Simulation summary

We ran HLE16 on the (100) surface plane of As<sub>3</sub>Ga<sub>3</sub>In<sub>2</sub>Sb<sub>2</sub> in Imm2 (8.5 Å film) and found that its CBM depth below vacuum is 4.63 eV.
When BaCu<sub>2</sub>EuGa<sub>4</sub> in Amm2 is calculated with hybrid DFT (HSE06), the V/N is 22.2 Å³/atom.
We ran DFT-PBEsol on Ca<sub>2</sub>Hg<sub>3</sub>MgO<sub>6</sub> in C2/m (remark: doubtful) and found that its electron effective mass is 0.54 mₑ.
When the (10-10) surface plane of PdZn<sub>5</sub> in P-62m (16.3 Å film) is calculated with hybrid DFT (HSE06), the density of states N(E) averaged over approximately E<sub>F</sub> ± 0.2 eV is 0.175 states/eV per atom.
When RhNiSiGe3 in Cm is calculated with DFT (r2SCAN), the density of states N(E) averaged over approximately E<sub>F</sub> ± 0.4 eV is 0.319 states/eV per atom and the E<sub>mix</sub> (ref. RhNiSi<sub>4</sub> and RhNiGe<sub>4</sub>, both R-3m) is 28.28 meV/atom.
We ran LAK on Hf<sub>5</sub>O<sub>14</sub>Pb<sub>2</sub>Zr in Pm (remark: doubtful: it includes the strain energy of another functional's geometry) and found that its E<sub>form</sub> is -3.46 eV/atom.
When C<sub>10</sub>N<sub>2</sub>O<sub>3</sub>Zr<sub>15</sub> in Cm (close pair) is calculated with hybrid DFT (HSE06) (remark: doubtful: it includes the strain energy of another functional's geometry), the defect–defect interaction energy (negative if attractive) is 0.081 eV.
We ran hybrid DFT (HSE06) on GaNi<sub>5</sub>Se<sub>8</sub> in I-4m2 and found that its density of states N(E) averaged over approximately E<sub>F</sub> ± 0.4 eV is 0.502 states/eV per atom.
When In at the Pd position in Al<sub>5</sub>Pd in I4/mcm (1 in 8) is calculated with DFT (r2SCAN) (remark: doubtful), the ΔE<sub>sub</sub> is 3.97 eV.
We ran DFT (r2SCAN) on Al<sub>3</sub>CuPt<sub>4</sub> in C2/m and found that its lattice parameter a is 5.634 Å, its b lattice parameter is 5.632 Å and its lattice parameter c is 7.620 Å.
When Hg at the B position (next to 2 As and 2 Sb) in As<sub>2</sub>B<sub>5</sub>P<sub>2</sub>Sb in Imm2 (1 in 25) is calculated with DFT-PBEsol, the ΔE<sub>sub</sub> is 3.15 eV.
When the (001) surface plane of C<sub>3</sub>Hf<sub>2</sub>Ta<sub>2</sub> in C2/m (5.3 Å film) is calculated with DFT (r2SCAN), the average distance from each atom to its closest neighbor is 2.149 Å, the height difference between the highest and lowest nuclei in the film is 3.567 Å and the shortest interatomic distance d<sub>min</sub> is 2.046 Å.